Simulation summary

[r2SCAN+rVV10] amorphous SiOxNy (N/(N+O) = 0.66) (remark: a learned potential made the glass): Cahill minimum lattice thermal conductivity at 300 K = 1.5 W/mK, high-T Cahill-Watson-Pohl minimum thermal conductivity = 2.2 W/mK, P-wave velocity VP = 9.15 km s⁻¹, vT = 5.32 km s⁻¹